Computed values

H-terminated Ge(111) (one H per top Ge atom) with 1.6 H per nm² additionally adsorbed, 1.25 nm² cell by r2SCAN+rVV10 (remark: a rebuilt layer, which a real surface needn't reach; from a provisional projection) -> back-bond strength as mean ICOHP before modification, Ge–Ge bonds that stay intact at surface Ge bonding to 1 added H -5.27 eV, ⟨ICOHP⟩ of intact Ge–Ge backbonds, after modification, surface Ge with 1 added H -5.27 eV